Simulation summary

bare Mo(110) slab, surface Mo atom (bonded to 10 Mo, and to Ga of the adsorbate; level with the adsorbate-free surface's top heavy atom; one of 3 alike) beside reacted GaMe3 (split into CH3Ga (on Mo) and 2 × CH3 (on Mo)), coverage 0.89 × 10¹⁴ cm⁻²
functional: RPBE ΔSCF on r2SCAN+rVV10 geometries
remark: its lab check passed, but had no case like this; other products may be lower
BE(Mo 3d5/2) relative to the Fermi edge with single-line experimental calibration: 227.58 eV
E_B(Mo 3d5/2) − E_B(substrate Mo 3d5/2): -0.32 eV